Calculations on orthorhombic Ba<sub>2</sub>Ge<sub>2</sub>Te<sub>5</sub> (space group No. 33) with HSE06 hybrid DFT yield a calculated direct gap E<sub>g</sub>^dir of 1.43 eV and a calculated E<sub>g</sub> (with SOC) of 1.30 eV. With r2SCAN meta-GGA, we obtain for monoclinic Re<sub>2</sub>La<sub>3</sub>O<sub>10</sub> (space group No. 12) a calculated direct gap E<sub>g</sub>^dir of 0.63 eV.